Simulation summary

Task: estimate the r2SCAN+U result for CoFeO(PO4) [Pnma].
Answer: Bader partial charge averaged over Co sites 1.45 e, Bader partial charge averaged over Fe sites 1.98 e, Bader partial charge averaged over P sites 3.90 e and Bader partial charge averaged over O sites -1.46 e

Q: What does r²SCAN give for Y4SeS3 [No. 194]?
A: The Bader partial charge averaged over Y sites is 1.71 e, the Bader partial charge averaged over Se sites is -1.53 e and the Bader partial charge averaged over S sites is -1.76 e.

Q: What does r²SCAN give for MnNiPdPt [No. 47]?
A: The Bader partial charge averaged over Mn sites is 0.97 e, the Bader partial charge averaged over Ni sites is 0.20 e, the Bader partial charge averaged over Pd sites is -0.37 e and the Bader partial charge averaged over Pt sites is -0.80 e.

Q: What does r2SCAN+rVV10 give for sodium tetraiodoindate [No. 14]?
A: The Bader partial charge averaged over Na sites is 0.86 e, the Bader partial charge averaged over In sites is 1.15 e and the Bader partial charge averaged over I sites is -0.50 e.

Task: estimate the r²SCAN result for ZrFe4B2 [No. 136].
Answer: Bader partial charge averaged over Zr sites 1.66 e, Bader partial charge averaged over Fe sites 0.07 e and Bader partial charge averaged over B sites -0.97 e

Q: What does r2SCAN+U give for CuPtGaO4 [No. 74]?
A: The Bader partial charge averaged over Cu sites is 0.79 e, the Bader partial charge averaged over Pt sites is 1.54 e, the Bader partial charge averaged over Ga sites is 1.97 e and the Bader partial charge averaged over O sites is -1.07 e.

Q: What does r2SCAN+U give for Mn(SO2)2(AsF6)2 [No. 43]?
A: The Bader partial charge averaged over Mn sites is 1.71 e, the Bader partial charge averaged over As sites is 3.27 e, the Bader partial charge averaged over S sites is 2.54 e, the Bader partial charge averaged over O sites is -1.24 e and the Bader partial charge averaged over F sites is -0.70 e.

Task: estimate the r²SCAN result for KEu2Si4O10F [P21/c].
Answer: Bader partial charge averaged over K sites 0.89 e, Bader partial charge averaged over Eu sites 1.66 e, Bader partial charge averaged over Si sites 3.33 e, Bader partial charge averaged over O sites -1.67 e and Bader partial charge averaged over F sites -0.84 e

Q: What does r²SCAN give for RbMgScO3 [No. 63]?
A: The Bader partial charge averaged over Rb sites is 0.79 e, the Bader partial charge averaged over Mg sites is 1.75 e, the Bader partial charge averaged over Sc sites is 2.00 e and the Bader partial charge averaged over O sites is -1.51 e.

Q: What does r²SCAN give for Sr3Ga3Al [C2/m]?
A: The Bader partial charge averaged over Sr sites is 1.28 e, the Bader partial charge averaged over Ga sites is -1.33 e and the Bader partial charge averaged over Al sites is 0.13 e.

Task: estimate the r²SCAN result for YScPtCu [No. 38].
Answer: Bader partial charge averaged over Y sites 1.63 e, Bader partial charge averaged over Sc sites 1.58 e, Bader partial charge averaged over Pt sites -2.03 e and Bader partial charge averaged over Cu sites -1.18 e

Task: estimate the r²SCAN result for Sc3IrGa5 [No. 38].
Answer: Bader partial charge averaged over Sc sites 1.50 e, Bader partial charge averaged over Ir sites -1.65 e and Bader partial charge averaged over Ga sites -0.57 e

Task: estimate the r²SCAN result for Y2Mg3In4 [Cmce].
Answer: Bader partial charge averaged over Y sites 1.48 e, Bader partial charge averaged over Mg sites 1.39 e and Bader partial charge averaged over In sites -1.78 e

Task: estimate the r²SCAN result for Ca5LaIn4 [No. 123].
Answer: Bader partial charge averaged over Ca sites 1.26 e, Bader partial charge averaged over La sites -0.63 e and Bader partial charge averaged over In sites -1.42 e

Task: estimate the r²SCAN result for Sr2Cu4Zn5 [No. 12].
Answer: Bader partial charge averaged over Sr sites 1.36 e, Bader partial charge averaged over Cu sites -0.49 e and Bader partial charge averaged over Zn sites -0.15 e

Task: estimate the r²SCAN result for Nb4Cr2Ga3C3 [No. 15].
Answer: Bader partial charge averaged over Nb sites 1.35 e, Bader partial charge averaged over Cr sites 0.92 e, Bader partial charge averaged over Ga sites -0.63 e and Bader partial charge averaged over C sites -1.78 e

Q: What does r²SCAN give for AgIn(SeO4)2 [R-3]?
A: The Bader partial charge averaged over Ag sites is 0.78 e, the Bader partial charge averaged over In sites is 2.11 e, the Bader partial charge averaged over Se sites is 2.97 e and the Bader partial charge averaged over O sites is -1.10 e.

Task: estimate the r2SCAN+U result for Mn6OF11 [No. 5].
Answer: Bader partial charge averaged over Mn sites 1.71 e, Bader partial charge averaged over O sites -1.20 e and Bader partial charge averaged over F sites -0.82 e

Q: What does r²SCAN give for V3RuRh6 [No. 11]?
A: The Bader partial charge averaged over V sites is 1.17 e, the Bader partial charge averaged over Ru sites is -0.05 e and the Bader partial charge averaged over Rh sites is -0.58 e.

Q: What does r2SCAN+rVV10 give for C9H10Br2N2O3 [P-1]?
A: The Bader partial charge averaged over C sites is 0.51 e, the Bader partial charge averaged over H sites is 0.17 e, the Bader partial charge averaged over O sites is -1.25 e, the Bader partial charge averaged over N sites is -1.29 e and the Bader partial charge averaged over Br sites is 0.00 e.

Task: estimate the r²SCAN result for monoclinic lead(II) tellurite.
Answer: Bader partial charge averaged over Pb sites 1.44 e, Bader partial charge averaged over Te sites 2.29 e and Bader partial charge averaged over O sites -1.24 e

Q: What does r²SCAN give for Li2Nb2SeS3 [No. 156]?
A: The Bader partial charge averaged over Li sites is 0.89 e, the Bader partial charge averaged over Nb sites is 1.47 e, the Bader partial charge averaged over Se sites is -1.08 e and the Bader partial charge averaged over S sites is -1.22 e.

Task: estimate the r²SCAN result for Y7Mg [No. 225].
Answer: Bader partial charge averaged over Mg sites -1.12 e

Q: What does r²SCAN give for Sc2NiRh [No. 123]?
A: The Bader partial charge averaged over Sc sites is 1.53 e, the Bader partial charge averaged over Ni sites is -1.43 e and the Bader partial charge averaged over Rh sites is -1.63 e.

Task: estimate the r²SCAN result for Mg3Rh3Si8 [F-43m].
Answer: Bader partial charge averaged over Mg sites 1.55 e, Bader partial charge averaged over Rh sites -1.63 e and Bader partial charge averaged over Si sites 0.06 e

Task: estimate the r²SCAN result for CeIrAl4Si2 [No. 123].
Answer: Bader partial charge averaged over Ce sites 1.43 e, Bader partial charge averaged over Ir sites -5.00 e, Bader partial charge averaged over Al sites 1.87 e and Bader partial charge averaged over Si sites -1.94 e

Q: What does r²SCAN give for Zr6MnAu2 [P-62m]?
A: The Bader partial charge averaged over Zr sites is 1.03 e, the Bader partial charge averaged over Mn sites is -1.94 e and the Bader partial charge averaged over Au sites is -2.12 e.

Q: What does r²SCAN give for tripotassium hydrogen diselenate [No. 15]?
A: The Bader partial charge averaged over K sites is 0.89 e, the Bader partial charge averaged over H sites is 0.63 e, the Bader partial charge averaged over Se sites is 2.93 e and the Bader partial charge averaged over O sites is -1.15 e.

Q: What does r²SCAN give for Ni3Zn [No. 12]?
A: The Bader partial charge averaged over Ni sites is -0.09 e and the Bader partial charge averaged over Zn sites is 0.27 e.

Task: estimate the r²SCAN result for Ca6Au3Ge5 [No. 8].
Answer: Bader partial charge averaged over Ca sites 1.39 e, Bader partial charge averaged over Au sites -1.00 e and Bader partial charge averaged over Ge sites -1.07 e

Q: What does r²SCAN give for AgPtF5 [C2/c]?
A: The Bader partial charge averaged over Ag sites is 0.89 e, the Bader partial charge averaged over Pt sites is 2.00 e and the Bader partial charge averaged over F sites is -0.58 e.

Task: estimate the r²SCAN result for Y4As3Se [No. 139].
Answer: Bader partial charge averaged over Y sites 1.81 e, Bader partial charge averaged over As sites -1.90 e and Bader partial charge averaged over Se sites -1.52 e